Computed values

HSE06 predicts that a nanosheet of ZnSn₃O₄ (remark: doubtful) has an electron affinity (EA) of 2.39 eV.
PBE predicts that NiAs-type molybdenum mononitride (space group P6₃/mmc, no. 194) (-0.8% (112̄0) biaxial strain) has a DOS within ~0.2 eV of EF of 0.453 states/eV per atom and a Fermi-surface average of vF of 7.096 10⁵ m/s.
vdW-DF-cx gives AuCu3-type ScGa₃ a bulk modulus of 81 GPa.
HSE06@PBE predicts that cesium silver indium chloride double perovskite has a calculated band-gap energy of 2.38 eV.
PBEsol gives Li₂AgF₆ (space group P4̄2₁m, no. 113) a ρ of 3.670 g cm⁻³, an average distance from each atom to its closest neighbor of 1.922 Å, an a-axis length of 4.880 Å and a lattice parameter c of 8.959 Å.
MACE-MPA-0 (machine-learned potential) gives MgCd₂ZnO₄ (space group Pm, no. 6) (+1.2% (001) biaxial strain) an atomic volume of 14.5 Å³ per atom.
AM05 gives Rb₂HgF₄ (space group I4/mmm, no. 139) (external pressure of 2 GPa) an electron effective mass m* of 0.60 m₀.
WC gives Cu3Au5 (space group I4/mmm) (-0.8% uniaxial strain along [110]) a calculated band-gap energy of 0.00 eV.
PBE gives fluorite-type PtSn2 (space group Fm-3m) (on the lattice of PtIn2) a DOS within ~0.2 eV of EF of 0.345 states/eV per atom and a Fermi-surface average of vF of 8.891 10⁵ m/s.
vdW-DF-cx gives TaVO₅ (space group Cmcm, no. 63) (remark: doubtful: it includes the strain energy of another functional's geometry) a formation energy of -2.59 eV atom⁻¹.
HSE06@PBE gives a nanosheet of In₂GaSe₃ (+1% uniaxial strain along the shortest lattice vector) an electron affinity (EA) of 3.91 eV.
PBEsol predicts that W₂CrS₆O₃ (space group Cmmm, no. 65) has a ρ of 3.963 g cm⁻³, an average distance from each atom to its closest neighbor of 2.013 Å, an a-axis length of 8.557 Å, a unit-cell parameter b of 17.36 Å, a lattice parameter c of 3.723 Å and an avg. NN distance at the Cr site (2 neighbors) of 1.862 Å.
MACE-MPA-0 (machine-learned potential) predicts that ordered Sn₀.₅Si₀.₅O₂ (space group C2, no. 5) (uniaxial strain ε = +1% along [001]) has an E_strain of 0.260 meV per atom and a uniaxial normal stress (compression negative) of 0.447 GPa.
PBE+U gives a nanosheet of zinc chloride an ionisation energy of 8.01 eV.
HSE06@PBE predicts that NaMgBO₃ (space group C2/c, no. 15) (uniaxial strain ε = -0.5% along [100]) has a calculated minimum direct band gap of 5.382 eV.
SevenNet-l3i5+D3(BJ) (machine-learned potential) gives HfSSe (space group P2₁/m, no. 11) (uniaxial strain ε = -1.6% along [001]) an E_strain of 1.832 meV per atom and a uniaxial normal stress (compression negative) of -1.568 GPa.
MACE-MPA-0 (machine-learned potential) predicts that alumotantite (aluminum tantalate) (+1.6% (010) biaxial strain, out-of-plane dimension fixed) has an E_strain of 8.290 meV per atom and an average in-plane stress (σxx + σyy)/2 (tensile > 0) of 7.754 GPa.
vdW-DF-cx gives InAlO₃ (space group R32, no. 155) (same cell size and shape as InGaO₃) an electron effective mass m* of 0.21 m₀.
revPBE predicts that layered perovskite distrontium ruthenate has a net magnetization of 0.18 μ_B/atom.
r2SCAN gives Ag₂CuAl (space group Pmm2, no. 25) (same cell size and shape as Ag₂CuSn) an average distance from each atom to its closest neighbor of 2.720 Å and an avg. NN distance at the Al site (12 neighbors) of 2.913 Å.
PBE+D3(BJ) gives TaMoSe₄ (space group P6̄m2, no. 187) (+1% (0001) biaxial strain) an atomic volume of 20.6 Å³ per atom.
PBE predicts that HfMo₂ (space group Fd3̄m, no. 227) has a DOS within ~0.2 eV of EF of 0.534 states/eV per atom.
r2SCAN gives CrRh3 (space group Pm-3m) (remark: doubtful; without LO-TO splitting) a highest optical phonon frequency at Γ of 229 cm⁻¹.
PBEsol gives Tl₂MgZnH₆ (space group Fm3̄m, no. 225) (+2.4% (110) biaxial strain, out-of-plane dimension fixed) an average distance from each atom to its closest neighbor of 2.074 Å, a shortest Tl nearest-neighbour distance of 2.765 Å and a longest Tl–neighbour distance in the first coordination sphere of 2.831 Å.